{"formula": "Hf3Rh5 on ZnS(001)", "xc": "DFT (r2SCAN)", "areal energy density of the interface [J m-2]": 0.94}
{"formula": "V3Si on AlN(10-10)", "xc": "DFT (r2SCAN)", "areal energy density of the interface [J m-2]": 1.85}